Simulation summary

When the reaction [Pd(C2H4NO2)(H2O)2]⁺ + C2H4NO2⁻ ⇌ [Pd(C2H4NO2)2] + 2 H2O in aqueous solution (ligand, in any protonation state: glycinate) is calculated with r2SCAN-D4/SMD//B3LYP-D4 with no outer waters (remark: the same calculation in ωB97M-V/SMD missed its lab check; the method's mean absolute error on like measurements is 10.1 log units; a structure keeps a stray imaginary mode), the log10 K_assoc at T = 25 °C is 22.1.

When a Si vacancy near the interface of nitrided SiO2 on the polar faces of 4H-SiC (3.8 Å into the 4H-SiC from interface 2, the C face, (000-1), of 4H-SiC against nitrided SiO2, at a site bonded to 4 C) is calculated with hybrid DFT (HSE06) (remark: one site in one model; a metastable level; the defect moves or rebonds away from this site; its rebonding leaves an atom further out short of a bond; this method missed its lab check), the E_t − E_v (+1/0), 4H-SiC is 2.19 eV, the E_C − ε(+1/0) of 4H-SiC is 0.94 eV, the (+1/0) charge transition level above the a-SiO2 VBM is 4.51 eV and the trap depth below the conduction band of amorphous SiO2, +1/0 transition is 2.96 eV.

We ran binary-encounter-Bethe (BEB) theory on Hartree-Fock orbitals with an ωB97M-V threshold on gaseous GeCl2(NEtMe) (name: dichloro(ethylmethylamido)germanium) (remark: this method missed its lab check; its ionization threshold is unsure) and found that its peak value of the total electron ionisation cross-section Q_ion is 19.0 Å².

We ran rev-vdW-DF2//r2SCAN+rVV10 on the reaction Zn(tfac)* + Cl* + Htfac(g) → Zn(tfac)2* + HCl(g) (tfac = trifluoroacetylacetonate) at a top Zn atom (originally bonded to 4 Cl) on δ-phase ZnCl2(100) (in-plane supercell area: 1.82 nm2) (remark: not checked against measurements; a state may be metastable) and found that its reaction energy for uptake of the ligand is 0.60 eV.

We ran hybrid DFT (HSE06) on interstitial Zr in monoclinic ZrO2 in P21/c (net spin 0 μB at charge +4 and 1 μB at charge +3) (remark: an unsure charge correction) and found that its generalized coordinate change ΔQ, charge states +4/+3 is 1.51 amu^½ Å and its largest shift in atomic position between the relaxed +4 and +3 charge states is 0.08 Å.

When an Al dopant on a Ge site in alpha-quartz GeO2 (charge +1, spin 1, about C2 symmetry, nucleus: O with 2 Ge at 1.72 to 1.76 Å, 2.74 Å from the atom with the most spin, mean of 2 alike) is calculated with hybrid DFT (HSE06), the principal component of A(¹⁷O) with the smallest absolute value is 1.60 MHz, the intermediate-magnitude principal value of the ¹⁷O hyperfine tensor is 1.79 MHz, the principal component of A(¹⁷O) with the largest absolute value is -9.97 MHz and the core contribution to the ¹⁷O Fermi contact term is 3.06 MHz.

We ran DFT (PBEsol) on rock salt AlN with Be on 25% of the cation sites and Si on 25% of the cation sites (stress-free, one quasi-random Al24Be12Si12N48 cell) (remark: the same calculation in r2SCAN+rVV10 missed its lab check) and found that its relative energy with respect to the wurtzite phase is 436.1 meV per formula unit.

When a Zr dopant on a La site in hexagonal La2O3 (charge 0, spin 1/2, about Cs symmetry, nucleus: La with 7 O at 2.36 to 2.69 Å, 4.02 Å from the atom with the most spin, mean of 2 alike) is calculated with DD-PBE0 on HSE06 geometries (remark: this charge is never the stable one), the Voronoi spin population of the atom is 0.005 electrons.

When a Sr dopant on a Hf site neighboring a F dopant on an O site in ordered Hf0.5Zr0.5O2 in Pc (polar orthorhombic phase, Hf and Zr in alternate (001) planes, charge 0, spin 1/2, on the O site with 2 Hf and 1 Zr at a mean 2.11 Å, about C1 symmetry, nucleus: Sr with 1 F at 2.25 Å and 7 O at 2.31 to 3.13 Å, part of the defect, 4.67 Å from the atom with the most spin) is calculated with r2SCAN on HSE06 geometries (remark: this charge is never the stable one; the defect's images may have set the spin's place), the electric quadrupole coupling constant of strontium-87 is -22.8 MHz and the Voronoi spin population of the atom is 0.007 electrons.

We ran RPBE//r2SCAN+rVV10 on the ligand transfer F* + TiCl4 → Cl* + TiFCl3, which hands Cl to the added Al atom (originally bonded to 5 F; already with 2 Cl in place of as many F) on alpha-AlF3 (01-12) slab with one surplus AlF3 formula unit on the surface (in-plane supercell area: 1.92 nm2) (remark: r2SCAN+rVV10 missed its lab check on barriers; a higher saddle may lie on the way; a lower path may exist; other bonds change too; the barrier may be largely the molecule's release from another site) and found that its ΔE‡ relative to the adsorbed state is 0.54 eV, its E_TS relative to the separated reactants is 0.57 eV and its energy barrier of the back reaction from the adsorbed products is 0.42 eV.

We ran rev-vdW-DF2//r2SCAN+rVV10 on the removal of one surface atom as CCl(g) on initially bare diamond(100), with symmetric dimers (2×1), after adsorbing 4.0 HCl per nm² (in-plane supercell area: 1.01 nm2) (remark: not checked against measurements; an upper bound; its electronic state is in doubt; r2SCAN+rVV10's magnetism here may be an artefact) and found that its energy cost of removal at the easiest site found, with any ligands abstracted from the surface is 8.94 eV.

When an In atom (bonded to 5 O; 2.87 Å from the defect) at an O vacancy with one H 2.6 Å away (charge -1; as H on metal; the missing O was bonded to 2 In and 1 Ga; the metals nearest to the vacant site are In at 1.4 Å, In at 1.9 Å, Ga at 2.2 Å, In at 3.4 Å and In at 3.4 Å) in amorphous InGaO_x (In/Ga = 2/1) is calculated with DFT (r2SCAN) (remark: such values missed their lab check, which had only other elements; a learned potential made the glass; metals trap two of the electrons, and in HSE06 such forms are almost never as stable as charge +1), the ¹¹⁵In NQCC (C_Q) is 289 MHz and the η_Q is 0.70.

When an Ag dopant on a Ga site in hexagonal GaN (charge +1, spin 3/2, about C3v symmetry, nucleus: Ga with 4 N at 1.94 to 1.95 Å, 5.52 Å from the atom with the most spin, mean of 3 alike) is calculated with r2SCAN on HSE06 geometries (remark: the isotropic part lacks core polarization; in a test radical the isotropic part was over 25% off the all-electron value), the ⁶⁹Ga isotropic hyperfine coupling is -4.36 MHz and the axial hyperfine coupling constant b of ⁶⁹Ga (with A∥ = a + 2b) is 0.18 MHz.

When W substituting for Co at the Σ3 (112)[1-10] symmetric tilt grain boundary in fluorite CoSi2 (2.89 solute atoms per nm²) is calculated with DFT (r2SCAN) (remark: the solute changed the boundary's structure), the minimum W-Si distance is 2.47 Å, the Bader charge on the tungsten solute is 0.09 e and the Δδ_n (normal expansion, relative to clean GB) is 0.22 Å.

We ran rev-vdW-DF2//r2SCAN+rVV10 on the reaction H2O(g) → O(surface) + H2(g) on Ge(100)-(2×1), with one Cl on each dimer atom, after adsorbing 1.6 O per nm² (1.28 nm² cell) (remark: r2SCAN+rVV10 missed its lab check on metals; a rebuilt layer, which a real surface needn't reach) and found that its integral reaction energy at this coverage, averaged from zero coverage is 0.04 eV.

When Ge-doped BAs (F-43m, 3.12% of B sites substituted, 1.1×10²¹ cm⁻³) (neutral dopants arranged periodically, fixed undoped r2SCAN cell, without spin-orbit interaction) is calculated with HSE06 on r2SCAN geometries (remark: not checked against measurements), the penetration of the Fermi level into the conduction band of the impurity-free host with as many electrons in a uniform positive background is 0.308 eV.

We ran harmonic transition-state theory on r2SCAN+rVV10//rev-vdW-DF2 on the reaction Si2Cl6* → 2 SiCl3* on Ni-terminated δ-Ni2Si(100) (axes b < a < c) precovered with 1.9 CH2CHCH2 per nm² (periodic surface cell of 1.05 square nanometres) (remark: the same calculation in rev-vdW-DF2 missed its lab check on clean surfaces' barriers; the barrier may be too high, as the path starts above the reactants' lowest state; the layer rearranges into a higher form than its reference, and a lower one may exist; may be too fast, as any rise to the separated fragments isn't counted) and found that its base-10 logarithm of the forward reaction rate constant in s⁻¹ at 200 °C is -9.5, its base-10 logarithm of the forward reaction rate constant in s⁻¹ at 300 °C is -5.4, its base-10 logarithm of the forward reaction rate constant in s⁻¹ at 400 °C is -2.5 and its log10 γ (reaction probability per gas-phase collision with the surface, no blocking by the layer, 300 °C) is -12.9.

We ran rev-vdW-DF2 on the band of the symmetric Hf-O stretch of O bonded to C and Hf (mixed with the O-C stretch of CH3 bonded to O; one mode per cell) at the reacting site before the step O-Hf(OMe)3* + H2O → O-Hf(OH)(OMe)2* + MeOH (earlier: Hf(OMe)4 monomer binds at O-H and loses OMe as MeOH) on α-cristobalite SiO2(101) slab bearing 4.9 single silanols (≡Si-OH) per square nanometer of surface (slab model with a cell area of 1.6 nm²) (remark: not checked against measurements; less sure, as it couples to atoms that were held) and found that its infrared band strength per cell for out-of-plane polarisation is 22 km/mol.

We ran r2SCAN-D4/SMD//B3LYP-D4 with 12 explicit outer waters on the aqueous half-reaction [Mn(NH3)5(H2O)]³⁺ + e⁻ ⇌ [Mn(NH3)5(H2O)]²⁺ (remark: the method's mean absolute error on like measurements is 0.30 V) and found that its standard half-cell reduction potential versus SHE is 0.40 V.

When the reaction AlH3(N(CH3)3)* → AlH3* + N(CH3)3* on Al/Ni-terminated NiAl(110) precovered with 1.2 iPr-dad per nm² (1.64 nm² cell, iPr-dad: 1,4-diisopropyl-1,4-diazabutadiene) is calculated with harmonic transition-state theory on optB88-vdW//rev-vdW-DF2 (remark: the same calculation in rev-vdW-DF2 missed its lab check on clean surfaces' barriers; the barrier may be too high, as the path starts above the reactants' lowest state; may be too fast, as any rise to the separated fragments isn't counted), the base-10 logarithm of the forward reaction rate constant in s⁻¹ at 200 °C is 4.1, the base-10 logarithm of the forward reaction rate constant in s⁻¹ at 300 °C is 5.9, the base-10 logarithm of the forward reaction rate constant in s⁻¹ at 400 °C is 7.1 and the log10 γ (reaction probability per gas-phase collision with the surface, no blocking by the layer, 300 °C) is 0.0.

We ran r2SCAN on HSE06 geometries on Ge on Y's site next to N on O's site in cubic Y2O3 in Ia-3 (charge +1, spin 1/2, on the Y site with 6 O at a mean 2.28 Å, about C1 symmetry, nucleus: O with 4 Y at 2.25 to 2.32 Å, 3.12 Å from the atom with the most spin) and found that its C_Q(¹⁷O) is -0.98 MHz and its Voronoi spin population of the atom is 0.010 electrons.

When cleavage on the (111) plane of GaAs in F-43m (cut between atomic planes 2.46 Å apart, with Ga outermost on one side and As on the other) is calculated with r2SCAN+rVV10 on r2SCAN geometries (remark: not checked against measurements; may depend on the slab's thickness), the ideal work of separation to form two surfaces relaxed with (1×1) periodicity is 2.93 J/m^2 and the rigid W_sep (both faces together, unrelaxed) is 2.96 J/m^2.

We ran harmonic transition-state theory on optB88-vdW//rev-vdW-DF2 on the dissociation of Ir(cyclo[C(CH2)CHCHCHCH])(COD)* into Ir(COD)* and cyclo[C(CH2)CHCHCHCH]* on the Ir(100) surface (cod: 1,5-cyclooctadiene) (remark: the same calculation in rev-vdW-DF2 missed its lab check on barriers) and found that its 300 °C reverse rate constant per site at unit coverages, log10(k/s⁻¹) is -0.2.

We ran r2SCAN+rVV10 on vacancy-compensated Al-doped Pca2₁ HfO2, Al on 12.5% of cation sites and vacancies on 3.12% of O sites ((111) layer under equibiaxial strain of -2%, one Hf28Al4O62 special quasi-random cell, domain-wall-free switching with interchange of spacer and polar sublayers) (remark: this method missed its lab check; a more distorted form of the stress-free polar phase is lower; probably an upper bound; real films switch at far lower fields) and found that its E_c,int from the path's maximum slope, forward direction is 5.8 MV/cm and its E_c,int from the path's maximum slope, backward direction is 7.5 MV/cm.

When N2H4* → NH2NH* + H* on Mo(321) precovered with 3.6 N(CH3)2/nm² (periodic surface cell of 1.11 square nanometres) is calculated with harmonic transition-state theory on RPBE//rev-vdW-DF2 (remark: any barrier to entering the layer is left out), the log10 γ (reaction probability per gas-phase collision with the surface, no blocking by the layer, 300 °C) is -8.9.

When an undercoordinated Si atom with three O neighbours near the interface in model 2 of SiO2 on Si(001) (2.6 Å into the amorphous SiO2 from interface 1, total charge 0, reaction: Si-H + H2S → Si-SH + H2) is calculated with hybrid DFT (HSE06) (remark: one path at one site in one model; more than one step, with one saddle converged; not checked against measurements), the forward activation energy is 2.51 eV and the reverse reaction barrier is 2.27 eV.

When the reaction N2H4* → 2 NH2* on Ru(0001) precovered with 2.0 CH2CHCHCH2 per nm² (1.02 nm² cell) is calculated with rev-vdW-DF2, the breaking N–N bond length in the transition state is 1.80 Å, the magnitude of the TS imaginary frequency with the slab atoms held fixed is 449 1/cm, the net Bader charge of the adsorbate at the transition state is -0.12 e and the zero-point energy contribution to the forward activation barrier is -0.09 eV.

We ran r2SCAN-D4//ωB97X-D3(BJ) on gas-phase abstraction from In(CH3)3 by atomic oxygen to form In(CH2)(CH3)2 and OH (remark: the same calculation in ωB97M-V missed its lab check on activation energies; the saddle lies below the separated products) and found that its enthalpy of activation at 298 K (triplet pathway, from separated reactants) is -102.5 kJ mol⁻¹.

We ran DFT (r2SCAN) on an O atom (neighbours In at 2.14 Å (which has 5 O), In at 2.23 Å (6 O), In at 2.30 Å (6 O), In at 2.33 Å (4 O); 2.84 Å from the defect) at an O vacancy with one H 3.3 Å away (charge 0; as H on metal; the missing O was bonded to 1 In and 2 Zn; the metals nearest to the vacant site are In at 2.0 Å, In at 2.0 Å, In at 2.6 Å, In at 2.7 Å and In at 3.8 Å) in amorphous InZnO_x (In/Zn = 2/1) (remark: a learned potential made the glass; it may ionize in a larger cell; this form is never the stable one in HSE06) and found that its l = 0 component of the spin population in the atom's PAW augmentation sphere is 0.006 electrons and its l = 1 projected spin population in the atom's PAW augmentation sphere is 0.046 electrons.

We ran DFT (PBEsol) on the band of the symmetric C-H stretch of CH3 bonded to N (the lower in wavenumber of 2 such; 2 modes per cell) at the reacting site after the step SiMe2(NMe2)2 → SiMe2(NMe2)* + NMe2* on bare monoclinic HfO2(-111) (1.3 nm² cell) (remark: not checked against measurements; the product may have lower forms; rough, from few k-points) and found that its IR band intensity per simulation cell (sum over both field directions parallel to the surface) is 250 km/mol.

When the band of the antisymmetric Si-H stretch of SiH3 bonded to C (mixed with the antisymmetric Si-H stretch of SiH3 bonded to Si; one mode per cell) at the reacting site after the step Si2H6(g) → SiH3* + SiH3* (at the two atoms of one dimer (bare Si and bare C)) on Si(001)-2×1 with adsorbed H on all spectator sites (slab model with a cell area of 2.4 nm²) is calculated with rev-vdW-DF2 (remark: the product may have lower forms), the harmonic frequency is 2151 1/cm.

We ran harmonic transition-state theory on rev-vdW-DF2 on F elimination from adsorbed IrF6 to adsorbed IrF5 on Si-terminated IrSi(011) (lattice axes b < a < c) carrying 7.6 preadsorbed Si/nm² (periodic surface cell of 1.57 square nanometres) (remark: this method missed its lab check on clean surfaces' barriers; the surface itself rearranges; an adsorbed state may be short-lived; it may split as it lands; may be too fast, as any rise to the separated fragments isn't counted; further bonds break past the saddle) and found that its base-10 logarithm of the forward reaction rate constant in s⁻¹ at 200 °C is 12.2, its base-10 logarithm of the forward reaction rate constant in s⁻¹ at 300 °C is 12.4 and its base-10 logarithm of the forward reaction rate constant in s⁻¹ at 400 °C is 12.5.